Relaxed structures from a DFT study of the reaction N-H* + N-Ta(NMe2)4* → (N)2Ta(NMe2)3* + HNMe2 (later ligand exchange; following N-H* + Ta(NMe2)5 → N-Ta(NMe2)4* + HNMe2; the grafted Ta is bonded to one NH of the surface) on β-Si3N4(0001) with 6.0 NH2 and 6.0 NH per nm²

They can include metastable forms, forms that only their symmetry keeps from distorting, and reference structures, such as a clean host or a free molecule. Many lattices were held, and may come from another functional. Learned potentials proposed many of the starting structures, and made any amorphous part.

A slab (6 C, 61 H, 72 N, 45 Si and 1 Ta atoms), relaxed in r2SCAN+rVV10 with the first 60 atoms held:
185
Lattice="13.1581 0 0 -6.5791 11.3953 0 0 0 27.5" pbc="T T F"
H 10.907 0.976 6
H 6.859 1.361 6
H 1.971 1.461 6
H 4.328 4.775 6
H 0.28 5.159 6
H 8.55 5.26 6
H -2.251 8.573 6
H 6.859 8.958 6
H 1.971 9.058 6
H 4.546 1.866 6.36
H -0.657 2.727 6.36
H 9.268 3.005 6.359
H -2.033 5.664 6.36
H 5.922 6.525 6.36
H 2.69 6.803 6.359
H 4.546 9.463 6.36
H -0.657 10.323 6.36
H -3.89 10.602 6.359
N 8.772 0 7.197
Si 10.487 0.212 7.197
Si 7.731 1.378 7.197
Si 1.52 2.207 7.197
N -0.203 2.392 7.197
N 4.609 2.426 7.197
N 8.752 2.779 7.197
N 2.193 3.798 7.197
Si 3.908 4.011 7.197
Si 1.152 5.177 7.197
Si 8.099 6.006 7.197
N -1.97 6.225 7.197
N 6.376 6.19 7.197
N 2.173 6.577 7.197
N -4.386 7.597 7.197
Si -2.672 7.809 7.197
Si 7.731 8.975 7.197
Si 1.52 9.804 7.197
N -0.203 9.989 7.197
N 4.609 10.023 7.197
N -4.406 10.375 7.197
N 4.386 0 8.649
N 10.985 1.02 8.649
N 1.97 1.372 8.649
N 6.782 1.406 8.649
Si 5.059 1.591 8.649
Si -1.152 2.42 8.649
Si 9.251 3.586 8.649
N -2.193 3.798 8.649
N 4.406 4.818 8.649
N 0.203 5.205 8.649
N 8.549 5.171 8.649
Si -1.52 5.39 8.649
Si 5.427 6.218 8.649
Si 2.672 7.384 8.649
N 4.386 7.597 8.649
N -2.173 8.617 8.649
N 1.97 8.969 8.649
N 6.782 9.003 8.649
Si 5.059 9.188 8.649
Si -1.152 10.017 8.649
Si -3.908 11.183 8.649
N 8.773 0.003 10.15
Si 10.496 0.2 10.101
Si 7.736 1.393 10.11
Si 1.506 2.213 10.1
N -0.22 2.395 10.094
N 4.624 2.414 10.1
N 8.757 2.796 10.101
N 2.194 3.802 10.129
Si 3.915 3.998 10.105
Si 1.158 5.191 10.105
Si 8.084 6.008 10.099
N -1.962 6.21 10.095
N 6.36 6.188 10.093
N 2.181 6.594 10.1
N 8.769 7.597 10.122
Si -2.67 7.793 10.095
Si 7.74 8.989 10.1
Si 1.51 9.808 10.098
N -0.215 9.988 10.082
N 4.617 10.009 10.091
N -4.403 10.394 10.095
N -2.184 8.607 11.538
N 1.981 8.985 11.549
Si 5.078 9.174 11.545
Si -1.177 10.008 11.525
N 4.382 0.005 11.644
N 10.992 1.003 11.551
N 1.96 1.389 11.554
N 6.8 1.411 11.569
Si 5.08 1.59 11.568
Si -1.163 2.414 11.558
Si 9.236 3.608 11.565
N 4.414 4.8 11.559
N 0.219 5.226 11.561
N 8.535 5.186 11.555
Si -1.504 5.39 11.561
Si 5.42 6.202 11.556
Si 2.672 7.402 11.561
N 4.39 7.59 11.645
N 6.796 9.015 11.551
Si -3.916 11.208 11.555
N 10.958 3.801 11.661
N -0.141 2.446 12.925
N 6.425 6.219 12.937
N -2.013 6.267 12.936
N -0.155 9.995 12.873
N 4.568 10.044 12.915
N -4.416 10.338 12.938
Si 10.523 0.228 13.027
Si 1.551 2.231 13.013
N 4.593 2.458 12.96
N 8.709 2.75 12.955
Si 3.916 4.032 13.032
Si 1.151 5.184 13.028
Si 8.12 6.023 13.016
N 2.153 6.573 12.963
Si -2.682 7.839 13.006
Si 7.718 8.972 13.018
Si 1.53 9.796 13.003
Si 7.696 1.374 13.062
N 2.208 3.821 13.179
N -4.386 7.613 13.175
N 8.799 0.019 13.257
H 4.173 1.831 13.649
H -0.48 3.125 13.608
H -2.422 5.639 13.629
H 6.073 6.884 13.626
H -3.656 10.29 13.618
H -0.522 10.596 13.608
H 9.43 2.78 13.672
H 2.89 6.549 13.668
H 4.238 9.433 13.658
N 11.042 1.005 14.439
N 2.108 1.397 14.423
N 4.346 4.944 14.436
N 0.146 5.093 14.432
N 8.681 5.203 14.43
N -2.247 8.755 14.404
N 6.719 8.905 14.43
N 6.918 1.056 14.544
H 11.984 1.349 14.53
H 1.783 0.448 14.552
H 8.309 4.281 14.61
H 5.33 5.116 14.591
H -0.504 5.854 14.578
H -1.267 8.93 14.589
N 1.911 9.336 14.595
H 6.104 9.689 14.609
H 6.094 1.579 14.805
H 1.726 8.411 14.965
H 10.385 1.349 15.128
H -2.73 8.47 15.246
H 2.029 1.931 15.279
H 3.894 4.626 15.284
H 0.649 4.876 15.284
H 8.655 5.768 15.27
H 7.214 8.64 15.272
Ta 1.559 11.09 15.649
H -2.081 11.244 15.942
H 3.751 8.724 15.962
H 7.446 2.708 16.106
H 5.482 1.158 16.637
N 8.988 1.348 16.586
H 8.98 3.464 16.605
N -0.142 10.665 16.618
C 5.243 0.095 16.715
C 8.298 2.615 16.779
H -1.275 8.903 16.896
H 10.857 2.23 17.038
C 3.427 8.882 16.989
H 0.472 8.715 17.136
N 2.574 10.048 17.108
H 10.774 0.471 17.275
H 2.917 7.962 17.335
C -0.37 9.392 17.284
C 10.212 1.398 17.371
H 4.322 8.992 17.623
H -1.808 11.34 17.695
H 7.935 2.713 17.816
H 9.999 1.581 18.435
H -0.522 9.529 18.365
C 2.369 10.322 18.518
H 1.714 11.184 18.658
H 1.909 9.456 19.021
H 3.319 10.517 19.039

A slab (6 C, 61 H, 72 N, 45 Si and 1 Ta atoms), relaxed in r2SCAN+rVV10 with the first 60 atoms held:
185
Lattice="13.1581 0 0 -6.5791 11.3953 0 0 0 27.5" pbc="T T F"
H 10.907 0.976 6
H 6.859 1.361 6
H 1.971 1.461 6
H 4.328 4.775 6
H 0.28 5.159 6
H 8.55 5.26 6
H -2.251 8.573 6
H 6.859 8.958 6
H 1.971 9.058 6
H 4.546 1.866 6.36
H -0.657 2.727 6.36
H 9.268 3.005 6.359
H -2.033 5.664 6.36
H 5.922 6.525 6.36
H 2.69 6.803 6.359
H 4.546 9.463 6.36
H -0.657 10.323 6.36
H -3.89 10.602 6.359
N 8.772 0 7.197
Si 10.487 0.212 7.197
Si 7.731 1.378 7.197
Si 1.52 2.207 7.197
N -0.203 2.392 7.197
N 4.609 2.426 7.197
N 8.752 2.779 7.197
N 2.193 3.798 7.197
Si 3.908 4.011 7.197
Si 1.152 5.177 7.197
Si 8.099 6.006 7.197
N -1.97 6.225 7.197
N 6.376 6.19 7.197
N 2.173 6.577 7.197
N -4.386 7.597 7.197
Si -2.672 7.809 7.197
Si 7.731 8.975 7.197
Si 1.52 9.804 7.197
N -0.203 9.989 7.197
N 4.609 10.023 7.197
N -4.406 10.375 7.197
N 4.386 0 8.649
N 10.985 1.02 8.649
N 1.97 1.372 8.649
N 6.782 1.406 8.649
Si 5.059 1.591 8.649
Si -1.152 2.42 8.649
Si 9.251 3.586 8.649
N -2.193 3.798 8.649
N 4.406 4.818 8.649
N 0.203 5.205 8.649
N 8.549 5.171 8.649
Si -1.52 5.39 8.649
Si 5.427 6.218 8.649
Si 2.672 7.384 8.649
N 4.386 7.597 8.649
N -2.173 8.617 8.649
N 1.97 8.969 8.649
N 6.782 9.003 8.649
Si 5.059 9.188 8.649
Si -1.152 10.017 8.649
Si -3.908 11.183 8.649
N 8.775 0.002 10.113
Si 10.495 0.2 10.094
Si 7.736 1.39 10.109
Si 1.508 2.217 10.098
N -0.213 2.412 10.088
N 4.621 2.416 10.1
N 8.756 2.796 10.103
N 2.196 3.805 10.131
Si 3.917 4.001 10.105
Si 1.158 5.192 10.105
Si 8.083 6.004 10.103
N -1.963 6.209 10.096
N 6.358 6.189 10.097
N 2.182 6.594 10.103
N 8.768 7.594 10.125
Si -2.672 7.791 10.093
Si 7.739 8.987 10.1
Si 1.513 9.808 10.1
N -0.214 9.987 10.078
N 4.616 10.006 10.097
N -4.405 10.394 10.095
N 11.023 1.005 11.527
Si -1.157 2.422 11.549
N -2.187 8.607 11.538
Si -1.186 10.011 11.51
N 4.376 0.011 11.64
N 1.953 1.391 11.555
N 6.797 1.412 11.569
Si 5.084 1.594 11.567
Si 9.228 3.6 11.576
N 4.413 4.802 11.562
N 0.217 5.225 11.564
N 8.531 5.182 11.562
Si -1.507 5.385 11.561
Si 5.419 6.206 11.561
Si 2.666 7.404 11.567
N 1.967 8.979 11.561
N 6.799 9.012 11.555
Si 5.079 9.178 11.556
Si -3.92 11.211 11.553
N 10.953 3.799 11.662
N 4.387 7.595 11.657
N -0.15 2.439 12.929
N 6.425 6.224 12.942
N -2.013 6.263 12.938
N -0.17 10.014 12.858
N 4.599 10.056 12.943
N -4.41 10.335 12.938
N 8.828 0.013 13.036
Si 10.515 0.239 12.985
Si 7.736 1.331 13.044
Si 1.541 2.231 13.014
N 4.6 2.459 12.966
N 8.699 2.75 12.976
Si 3.914 4.03 13.032
Si 1.148 5.184 13.03
Si 8.119 6.017 13.024
N 2.149 6.576 12.974
Si -2.68 7.835 13.006
Si 7.725 8.968 13.018
Si 1.523 9.855 12.991
N 2.205 3.819 13.182
N -4.382 7.609 13.184
H 9.47 2.693 13.646
H -0.5 3.107 13.616
H -2.434 5.635 13.625
H 6.073 6.888 13.632
H -3.651 10.293 13.619
H -0.555 10.636 13.563
H 4.183 1.835 13.657
H 2.894 6.538 13.672
H 4.248 9.443 13.674
N 10.908 1.162 14.379
N 2.093 1.392 14.422
N 4.341 4.945 14.438
N 0.144 5.091 14.437
N 8.685 5.2 14.439
N -2.218 8.74 14.413
N 6.736 8.907 14.44
H 1.768 0.442 14.545
N 6.987 0.98 14.566
H 11.877 1.362 14.575
H 8.367 4.251 14.587
H 5.328 5.114 14.585
H -0.52 5.841 14.575
H -1.222 8.853 14.558
N 1.744 9.416 14.649
H 6.124 9.696 14.598
H 6.256 1.611 14.87
H 1.449 8.466 14.865
H 10.371 0.905 15.2
H 2.017 1.923 15.28
H 3.902 4.607 15.286
H 0.646 4.881 15.29
H 8.632 5.75 15.287
H -2.66 8.41 15.262
H 7.256 8.677 15.279
H 4.585 0.285 15.375
Ta 1.046 10.895 15.936
C 4.706 0.598 16.413
H 4.498 1.683 16.464
H 3.997 10.106 16.65
N 9.211 0.299 16.818
H 1.427 7.343 16.757
N 6.018 0.274 16.922
H 3.912 0.1 16.997
H 8.2 2.131 17.045
H 9.97 2.257 17.032
H -0.911 7.843 17.059
H 2.633 8.589 17.087
N 0.632 9.28 17.122
H 11.282 0.245 17.174
C 3.82 10.991 17.266
C 9.121 1.644 17.373
C 1.632 8.252 17.354
H -1.44 9.51 17.363
C -0.652 8.787 17.571
H 3.74 10.681 18.319
C 6.074 0.439 18.36
H 1.64 7.948 18.412
H 9.134 1.626 18.473
H 5.889 1.489 18.639
H -0.645 8.567 18.651
H 7.053 0.152 18.75
H -1.263 11.223 18.88
